Within DFT (PBEsol), the point defect V_Hf (q = 0) in HfNb₃N₄ in P-6m2, #187 (32-atom cell) is found to have a density of states within about 0.4 eV of the Fermi level of 0.249 states/eV per atom. Si substituting for P in B3N2P in P3m1 (1 in 4) was studied in DFT (PBEsol), where its density of states within about 0.4 eV of the Fermi level equals 0.086 states/eV per atom. Within DFT (LDA), Hf₂SSe₂Te in P3m1, #156 (remark: doubtful) is found to have a density of states within about 0.4 eV of the Fermi level of 0.165 states/eV per atom. The point defect Ga_As (q = 0) in Ga₂AsSb in P3m1, #156 (36-atom cell) was studied in optB88-vdW, where its density of states within about 0.4 eV of the Fermi level equals 0.189 states/eV per atom. Within LAK, the point defect C_Si (q = 0) (site 1 of 2) in Ge₅Si₂C in P3m1, #156 (32-atom cell) is found to have a density of states within about 0.4 eV of the Fermi level of 0.081 states/eV per atom. A neutral In vacancy in Na2Li4InSb in R-3m (32-atom cell) was studied in DFT (PBEsol), where its density of states within about 0.4 eV of the Fermi level equals 0.287 states/eV per atom. Within optB88-vdW, the point defect As_C (next to 1 Si and 3 Ta) in TaSiC₂ in P3m1, #156 (1 in 16) is found to have a density of states within about 0.4 eV of the Fermi level of 0.279 states/eV per atom. The point defect Co_Ir in Ru₅Ir in R32, #155 (1 in 4) was studied in LAK, where its density of states within about 0.4 eV of the Fermi level equals 0.843 states/eV per atom. Within DFT (LDA), the point defect Sb_Se (site 3 of 5) in Pt₃SSe₅ in P3m1, #156 (20% Sb) is found to have a density of states within about 0.4 eV of the Fermi level of 0.312 states/eV per atom. Li₁₈Si₇Ge in P3m1, #156 was studied in PW91, where its density of states within about 0.4 eV of the Fermi level equals 0.202 states/eV per atom and its energy of mixing from Li9Ge4 and Li9Si4 in the P63/mmc structure equals 1.602 meV/atom. The point defect Sb_Ta in TaVS₄ in P-6m2, #187 (1 in 4) was studied in DFT (LDA), where its density of states within about 0.4 eV of the Fermi level equals 0.570 states/eV per atom, its spin polarisation near the Fermi level equals -9.68 %, its net spin moment of the cell equals 2.021 μB and its largest spin moment on one atom equals 0.495 μB. Within DFT (PBEsol), a neutral Co-on-Pt antisite in FeCo2Pt in Pmmm (32-atom cell) is found to have a density of states within about 0.4 eV of the Fermi level of 1.132 states/eV per atom, a spin polarisation near the Fermi level of -48.16 %, a net spin moment of the cell of 52.16 μB and a largest spin moment on one atom of 2.715 μB. Within DFT (PBE), a neutral Co-on-Ni antisite (site 1 of 2) in CoNiSi4 in Imma (24-atom cell) is found to have a density of states within about 0.4 eV of the Fermi level of 0.236 states/eV per atom. Fe substituting for Re in BaReO3 in R-3m (under +1.5% of biaxial strain in the (111) plane (on the ordered crystal's own axes), 25% Fe) was studied in vdW-DF-cx (remark: doubtful), where its density of states within about 0.4 eV of the Fermi level equals 0.641 states/eV per atom. The point defect V_Ga (q = 0) in Zr₂GaBiTe₂ in P-4m2, #115 (24-atom cell) was studied in DFT (PBEsol) (remark: doubtful), where its density of states within about 0.4 eV of the Fermi level equals 0.375 states/eV per atom. Within DFT (LDA), the point defect V_Zr (q = 0) in ZnZr₂ in I4/mmm, #139 (27-atom cell) is found to have a density of states within about 0.4 eV of the Fermi level of 0.951 states/eV per atom. ZrW₃O₈ in P1, #1 was studied in DFT (PBEsol), where its density of states within about 0.4 eV of the Fermi level equals 0.410 states/eV per atom. Within r2SCAN+D3(BJ)-ATM, the point defect Se_S (site 2 of 3) in WNbS₃Te in P3m1, #156 (1 in 12) (remark: doubtful) is found to have a density of states within about 0.4 eV of the Fermi level of 0.509 states/eV per atom. Within PW91, Li₂MgPb in Fm-3m, #225 (remark: doubtful) is found to have a density of states within about 0.4 eV of the Fermi level of 0.226 states/eV per atom. FeNiB₂ in Pmn2₁, #31 was studied in DFT (PBE), where its density of states within about 0.4 eV of the Fermi level equals 0.478 states/eV per atom. A neutral H interstitial in Pd in Fm-3m (27-atom cell) was studied in r2SCAN+rVV10 (remark: doubtful), where its density of states within about 0.4 eV of the Fermi level equals 1.421 states/eV per atom. The point defect V_O (q = 0) in LiTi₂O₄ in I4₁/amd, #141 (28-atom cell) was studied in DFT (LDA), where its density of states within about 0.4 eV of the Fermi level equals 0.405 states/eV per atom. Within MS2, a neutral Al-on-P antisite in GaAlPSb in R3m (28-atom cell) is found to have a density of states within about 0.4 eV of the Fermi level of 0.208 states/eV per atom. Within DFT (LDA), the point defect Se_W (q = 0) in TaWS₂Se₂ in P3m1, #156 (24-atom cell) is found to have a density of states within about 0.4 eV of the Fermi level of 0.492 states/eV per atom. Within DFT (PBEsol), O substituting for N (site 1 of 3) in Hf3CN2 in P2/m (25% O) is found to have a density of states within about 0.4 eV of the Fermi level of 0.277 states/eV per atom. The point defect Ag_Li in LiPdAl₂ in Fm-3m, #225 (1 in 8) was studied in DFT (PBEsol), where its density of states within about 0.4 eV of the Fermi level equals 0.214 states/eV per atom. The point defect Hᵢ (q = 0) in Ruddlesden–Popper Sr₃Ir₂O₇ in Ccce, #68 (48-atom cell) was studied in DFT (PBEsol), where its density of states within about 0.4 eV of the Fermi level equals 0.444 states/eV per atom. H substituting for O in OsO2 in P42/mnm (1 in 16) was studied in vdW-DF-C09, where its density of states within about 0.4 eV of the Fermi level equals 0.556 states/eV per atom. Ba substituting for Cs in CsAgF3 in I4/mcm (1 in 6) was studied in r2SCAN+SOC, where its density of states within about 0.4 eV of the Fermi level equals 0.291 states/eV per atom. A15 Ta₃Sb was studied in DFT (r2SCAN), where its density of states within about 0.4 eV of the Fermi level equals 0.424 states/eV per atom. Mo₃VS₈ in Pmm2, #25 was studied in GFN1-xTB (tight binding) (remark: doubtful: it relaxed to a cell whose proportions differ from the given one's by over 8%), where its density of states within about 0.4 eV of the Fermi level equals 0.460 states/eV per atom, its shear modulus (Hill average) equals 19.45 GPa, its Young's modulus (Hill average) equals 51.45 GPa, its highest zone-centre vibration of the computed cell equals 407.8 cm⁻¹ and its Poisson's ratio (Hill average) equals 0.322. Within LAK, Ti₂TaMoC₄ in Cm, #8 is found to have a density of states within about 0.4 eV of the Fermi level of 0.330 states/eV per atom.